{"compound": "the Σ83 (735)[11-2] symmetric tilt grain boundary in rock-salt TaC", "method": "LAK + Landauer transport", "remark": "the same calculation in r2SCAN missed its lab check on pure metals' clean boundaries", "ASR (area-specific resistance) [fΩ m²]": 1.42, "R̄ [%]": 61.4, "areal Landauer conductance [×10¹⁵ S/m²]": 0.4331}
{"compound": "3C-SiC", "system": "hafnium on the carbon site, neutral, Hf relaxed off the site, like an interstitial beside a vacancy, 1e20 defects/cm³", "method": "PBEsol (partly with r²SCAN force constants) + T-matrix and Boltzmann transport", "remark": "the same calculation in r2SCAN missed its lab check; may not be converged in the phonon mesh; from a small supercell, whose images affect the defect strongly", "decrease in the lattice contribution to the thermal conductivity at 300 K [%]": 77, "300 K thermal resistivity rise due to defects [m K/kW]": 6.8}
{"compound": "non-crystalline InGaZnO4 formed by cooling at 270 kelvin per picosecond", "system": "O atom (bonded to 1 In and 2 Ga; 3.79 Å from the defect) at interstitial H (charge +1; as a hydroxyl; nearest metals Zn at 2.2 Å, Ga at 2.4 Å, Zn at 2.6 Å, Zn at 2.7 Å and In at 2.7 Å)", "method": "LAK on r²SCAN geometries", "remark": "such values missed their lab check; a learned potential made the glass", "C_Q(¹⁷O) [MHz]": 3.76}
{"compound": "the gas-phase reaction InH2(NEtMe) → InH2(NHMe) + C2H4", "method": "ωB97M-V//PBE0-D3(BJ)", "remark": "not checked against measurements", "reaction enthalpy change, ΔH_rxn (298 K) [kJ/mol]": 77.9, "Gibbs free energy change of the reaction at 298 K and 1 bar [kJ/mol]": 28, "Gibbs free energy change of the reaction at 500 K and 1 bar [kJ/mol]": -6, "Gibbs free energy change of the reaction at 700 K and 1 bar [kJ/mol]": -40}
{"compound": "Nb2CAs MAX phase", "system": "r2SCAN structure", "method": "r²SCAN + spin-orbit coupling", "average carrier speed at the Fermi level [×10⁵ m/s]": 6.70}
{"compound": "OH-terminated amorphous HfO2 (6.7 OH nm⁻²)", "system": "reaction [I]* + Hf(NMe2)4 → NMe2* + [I]Hf(NMe2)3 (Hf(NMe2)4 = tetrakis(dimethylamido)hafnium) at a full inhibitor layer of iodoethane (bound by EtI → C2H5* + I*; 1.7 per nm²), less one molecule per cell,, 1.19 nm² cell, gas at 10 Pa", "method": "transition-state theory on r²SCAN+rVV10", "remark": "not checked against measurements; from a constrained structure, not a true saddle; one patch of a glass that a learned potential made; the constraint may raise the top; with estimated vibrations", "log₁₀ of the Arrhenius prefactor for the surface reaction starting from the adsorbed state, in s⁻¹, at 250 °C": 13.1, "log10(k/s⁻¹) from the adsorbed state at 250 °C": 0.6}
{"compound": "sphalerite ZnSe", "system": "beryllium on the zinc site, neutral", "method": "r2SCAN", "remark": "a lower structure may have been missed; this charge state may not be the stable one", "off-center displacement of Be [Å]": 0.00}
{"compound": "pristine (100) facet of Cu", "system": "ordered monolayer of the carboxylic acid C7H6O2 (R-COOH → RCOO* + ½ H2, R = phenyl), 3.94 molecules per nm², 2 per cell", "method": "optB88-vdW on rev-vdW-DF2 geometries", "remark": "not checked against measurements", "per-molecule reaction energy ΔE_r (from the uncoated surface and gaseous reactant, ΔE_r < 0 favorable) [eV]": -1.49}
{"compound": "Cr adatom on a free-standing 1H-WSe2 monolayer containing a single top-layer Se vacancy", "method": "r²SCAN+rVV10", "remark": "not checked against measurements; assumes that the spin changes freely", "permeation barrier through the sheet from the upper side, relative to the adsorption site where the atom lands [eV]": 3.11, "through-sheet diffusion barrier from below, starting at the landing site [eV]": 1.47}
{"compound": "amorphous In-Ga-Zn oxide (In:Ga:Zn = 1:4:1)", "system": "O atom (neighbours Ga at 1.81 Å (which has 3 O), Ga at 2.09 Å (5 O), In at 2.09 Å (5 O); 3.63 Å from the defect) at interstitial H (charge 0; as a hydroxyl; nearest metals Ga at 2.1 Å, Ga at 2.4 Å, Zn at 2.4 Å, Ga at 2.6 Å and Ga at 3.3 Å)", "method": "LAK on r²SCAN geometries", "remark": "not checked against measurements; a learned potential made the glass; it may ionize in a larger cell; this form is never the stable one in HSE06", "isotropic ¹⁷O hyperfine constant a_iso [MHz]": -50.6, "¹⁷O hyperfine tensor eigenvalue closest to zero [MHz]": -35.5, "intermediate-magnitude ¹⁷O A-tensor principal component [MHz]": -36.2, "largest-magnitude principal value of the ¹⁷O hyperfine tensor [MHz]": -80.0}
{"compound": "gas-phase reaction As(OMe)3 + H2O → As(OH)(OMe)2 + MeOH", "method": "transition-state theory on CCSD(T)//PBE0-D3(BJ)", "remark": "not checked against measurements; the barrier from the reactants' complex may be much higher", "log10(k′/s⁻¹), with k′ the pseudo-first-order rate constant at 100 Pa co-reactant and 200 °C": -10.0, "log10(k′/s⁻¹), with k′ the pseudo-first-order rate constant at 100 Pa co-reactant and 300 °C": -7.9, "log10(k′/s⁻¹), with k′ the pseudo-first-order rate constant at 100 Pa co-reactant and 400 °C": -6.4}
{"compound": "the aqueous cleavage of the Si-O bond of SiF2-O in the ring SiF2O(SiH2O) (a cluster model of strained SiO2) by OH⁻", "system": "3 further explicit waters, etchant at 1 mol/L, associative path", "method": "ωB97M-V/SMD//B3LYP-D4", "remark": "this method missed its lab check", "electronic energy ΔE of the prereaction complex referenced to the free reactants [kJ/mol]": -17.8, "electronic energy of the intermediate adduct with respect to the isolated reactants [kJ/mol]": -196.5, "ΔE(TS2, Si–O cleavage) relative to separated reactants [kJ/mol]": -189.2, "E_elec(PC) rel. to isolated reactants [kJ/mol]": -259.2}
{"compound": "(21-30) 180° domain wall in wurtzite ZnO", "system": "an IDB* with a kink every 2½ cells, whose step moves those kinks, at +3% biaxial strain across the polar axis", "method": "r²SCAN+rVV10", "remark": "not checked against measurements; small changes of the gap are unreliable", "computed energy gap (of a single domain, on the supercell's k-mesh) [eV]": 1.2, "computed energy gap (with the walls, on the supercell's k-mesh) [eV]": 1.2, "valence-band offset relative to a single domain [eV]": 0.02, "conduction band offset relative to a single domain [eV]": 0.01}
{"compound": "clean (0001) surface of ruthenium", "system": "reaction HfCp(NMe2)3 → C11H22HfN3* + H* (by C-H scission; HfCp(NMe2)3 = (cyclopentadienyl)tris(dimethylamido)hafnium) at a full inhibitor layer of (dimethylamino)trimethylsilane (bound by SiMe3(NMe2) → SiC5H14N* + ½ H2; 1.9 per nm²), less one molecule per cell,, 1.57 nm² cell", "method": "r²SCAN+rVV10", "reacting C···H separation at the transition state [Å]": 1.49, "reacting H···Ru separation at the transition state [Å]": 1.64, "reacting C···Ru separation at the transition state [Å]": 2.28}
{"compound": "dried amorphous SiO2, with strained, exposed Si and 1.4 free OH per nm²", "system": "O atom (in C5H9O2; bonded to C; accepting an H bond from O) of reacted tBuCOOH (split into C5H9O2 (on Si) and H (on O)), coverage 0.69 per nm²", "method": "HSE06 ΔSCF on r²SCAN+rVV10 geometries", "remark": "not checked against measurements; one small patch, and a learned potential made the glass; the surface is metastable, as it has a lower form; other products may be lower", "core-level O 1s binding-energy shift (relative to O bonded to C in gaseous tBuCOOH) [eV]": 0.19}
{"compound": "RhCl(PF3) adsorbed on Rh(111)", "method": "rev-vdW-DF2", "remark": "this method missed its lab check", "reaction energy of formation from solid rhodium and the gases HCl, HF, PH3 and H2 [eV]": -3.21}
{"compound": "vacant O site in amorphous In–Zn oxide (In:Zn = 2:1)", "system": "168-atom sample no. 8, Fermi level at the conduction band minimum, against ½O2", "method": "HSE06", "remark": "a learned potential made the glass; not checked against measurements", "ΔE_f of the most stable configuration among the sites, q = +2 [eV]": 1.09, "ΔE_f of the most stable configuration among the sites, q = 0 [eV]": 2.55}
{"compound": "Au", "space_group": "Fm-3m", "system": "in shear on (110) along [001], other stresses relaxed", "method": "r2SCAN", "separation of the neighboring gold atoms pulled apart most when sheared to 0% strain [Å]": 2.917, "separation of the neighboring gold atoms pulled apart most when sheared to 1.4% strain [Å]": 2.931, "separation of the neighboring gold atoms pulled apart most when sheared to 3.5% strain [Å]": 2.955, "separation of the neighboring gold atoms pulled apart most when sheared to 7% strain [Å]": 3.004}
{"compound": "gas-phase dissociative ionization e⁻ + Ru(acac)2(CO) → Ru(acac)2⁺ + CO + 2 e⁻", "system": "acac: acetylacetonato", "method": "r²SCAN-D4//ωB97X-D3(BJ)", "remark": "not checked against measurements; an electronic state is unsure", "thermochemical threshold at 0 K [eV]": 8.17}
{"compound": "nickeline (NiAs)", "space_group": "P63/mmc", "system": "r2SCAN structure", "method": "LAK + Boltzmann transport with a constant mean free path", "remark": "the same calculation in r2SCAN missed its lab check; the lattice has imaginary phonons at 295 K in one or more functionals; the mean Hall coefficient's sign depends on the scattering that is assumed", "low-field Hall coefficient R_0 for H ∥ a at T = 295 K [×10⁻¹⁰ m³/C]": 0.358, "295 K low-field ordinary Hall coefficient (B along c, electrons negative, holes positive) [×10⁻¹⁰ m³/C]": -1.29, "direction-averaged initial slope dρ_H/dB of the ordinary Hall resistivity at 295 K (negative if electron-like) [×10⁻¹⁰ m³/C]": -0.190}
{"compound": "HfSb2", "space_group": "P4/nmm", "system": "r2SCAN structure", "method": "r²SCAN + spin-orbit coupling", "average carrier speed at the Fermi level [×10⁵ m/s]": 6.59}
{"compound": "W(110) + 7.1 F/nm² (adsorbed on the bare surface)", "system": "reaction HF(g) → F(surface) + 1/2 H2(g), 0.85 nm² cell", "method": "r²SCAN+rVV10", "remark": "this method missed its lab check", "ΔE_r averaged over coverage from 0 to this value [eV]": -1.41}
{"compound": "TiSi2", "space_group": "Fddd", "system": "randomly placed interstitial C atoms, 6.2 per 100 lattice sites", "method": "r²SCAN on PBEsol geometries", "remark": "a cell changed shape, which a film might not allow", "DOS at E_F [states/(eV atom)]": 0.28}
{"compound": "clean (110) surface of molybdenum", "system": "reaction [C4H9O3P]H* + MoCl5 → [C4H9O3P]MoCl4* + HCl at a full inhibitor layer of butylphosphonic acid (bound by BuPO3H2 → PC4H10O3* + ½ H2; 5.9 per nm²), less one molecule per cell,, 1.54 nm² cell", "method": "optB88-vdW//r²SCAN+rVV10", "remark": "not checked against measurements; from a constrained structure, not a true saddle; the adsorbed precursor is ionized, so this holds only at about one per cell; the reference layer relaxed to a lower form", "activation energy E_a referenced to the adsorbed state [eV]": 2.79}
{"compound": "Ir(CH2CHCH2)3–purge–SiH3CH3–purge sequence for thermal ALD of IrSi on the Si-terminated IrSi(011) substrate (lattice constants b < a < c)", "system": "doses: 10 Pa for 2 s then 100 Pa for 10 s, with 5 s purges", "method": "a mean-field microkinetic model on optB88-vdW//rev-vdW-DF2 (worse than guessing on published processes)", "remark": "this model missed its lab check; growth from the precursor alone may be false; the model has no sink for the precursor's carbon, so any that stays limits growth; unlimited, CVD-like growth from an endless supply of gas, off the film's composition, with solid C favoured", "net GPC (Ir, 400 °C) [atoms/nm²]": 120, "net GPC (Si, 400 °C) [atoms/nm²]": 200}
{"compound": "CHNH* dissociation into CH* and NH* on Ir(111)", "method": "r²SCAN+rVV10//rev-vdW-DF2", "remark": "not checked against measurements", "reaction energy with each species adsorbed separately [eV]": -0.72}
{"compound": "CaPtSi", "space_group": "Pnma", "system": "r2SCAN structure, axes b < a < c", "method": "LAK + Boltzmann transport with a constant relaxation time", "remark": "the same calculation in r2SCAN missed its lab check on Hall coefficients for a constant mean free path; a component's sign depends on the scattering that is assumed", "low-field Hall coefficient R_0 for H ∥ a at T = 295 K [×10⁻¹⁰ m³/C]": 3.64, "ordinary low-field Hall coefficient R_H for B ∥ b at 295 K (negative for electrons) [×10⁻¹⁰ m³/C]": -2.10, "295 K low-field ordinary Hall coefficient (B along c, electrons negative, holes positive) [×10⁻¹⁰ m³/C]": 1.23, "direction-averaged initial slope dρ_H/dB of the ordinary Hall resistivity at 295 K (negative if electron-like) [×10⁻¹⁰ m³/C]": 0.923}
{"compound": "gaseous ZrH2F2⁻", "system": "doublet, anion of: difluorodihydridozirconium", "method": "ωB97X-D3(BJ)", "distance between the central Zr atom and a coordinating H atom [Å]": 1.928, "distance between the central Zr atom and a coordinating F atom [Å]": 1.981, "F–Zr–F angle [degrees]": 131, "F–Zr–H angle [degrees]": 102, "H–Zr–H angle [degrees]": 119}
{"compound": "zinc-blende GaAs", "space_group": "F-43m", "system": "Ge on As's site, charge -1, no free-carrier scattering, 1e20 defects/cm³", "method": "PBEsol (partly with r²SCAN force constants) + T-matrix and Boltzmann transport", "remark": "the same calculation in r2SCAN missed its lab check on dopants that give free carriers; the defect's scattering is probably a little low; the change in the bonds probably reaches beyond the atoms calculated", "κ_lat at 300 K with the defect modeled as a pure force-constant perturbation [W/(m·K)]": 33.2}
{"compound": "O-atom loss on electron ionization of gaseous CrO2(OH) (products: CrO(OH)⁺ + O + 2 e⁻)", "method": "PBE0-D3(BJ)//ωB97X-D3(BJ)", "remark": "not checked against measurements; the double hybrid and the other functionals disagree", "thermochemical threshold at 0 K [eV]": 13.15}
{"compound": "gaseous AsCl2(NEt2)⁺", "system": "doublet, cation of: dichloro(diethylamino)arsine", "method": "ωB97X-D3(BJ)", "remark": "the ion is at best metastable", "E_ZPE [eV]": 3.882}
{"compound": "P21/c HfO2 with 6.25% of the cations replaced by Te", "system": "stress-free, one quasi-random Hf30Te2O64 cell", "method": "LDA", "remark": "not checked against measurements", "energy relative to the polar orthorhombic Pca2_1 phase [meV per formula unit]": -50.1}